Calculated properties

crystal  symmetry  case  method  result
Ni2AuSn  Fm-3m  -  GGA-PBEsol  volume 14.2 Å³/atom
Nb₂W₃Mo₂  Fmm2  Ta substituting for Mo (TaMo) (site 1 of 2), 12.5% Ta  GGA-PBE  lattice constant a 3.200 Å; lattice constant b 4.546 Å; lattice constant c 31.98 Å; mean distance from the doped site to its 8 nearest neighbours 2.770 Å; change in volume per atom 0.428 %
zinc-blende boron monophosphide (110)  F4̄3m  6.4 Å film  r²SCAN  surface energy 2.08 J/m2
t-barium tin tetrafluoride  -  two-dimensional crystal, 1 layer  PBE+D3(BJ)  energy of formation -3.10 eV/atom